First-principles data

With DFT-r2SCAN, we obtain for cubic PbVO₃ a density of states within about 0.2 eV of the Fermi level of 0.302 states/eV per atom, a spin polarisation near the Fermi level of 99.89 % and a largest spin moment on one atom of 1.070 μB.
With SCAN, we obtain for ZrWN2 (R-3m) a density of states within about 0.2 eV of the Fermi level of 0.417 states/eV per atom and a mean Fermi velocity of 6.544 10⁵ m/s.
Calculations on CeMg2Si2-type BaPd₂As₂ with DFT (LDA) yield a density of states within about 0.2 eV of the Fermi level of 0.483 states/eV per atom.
Calculations on CdAl₂CSi (P3m1) (P = 3 GPa) with DFT-PBE (remark: doubtful) yield a density of states within about 0.2 eV of the Fermi level of 0.369 states/eV per atom.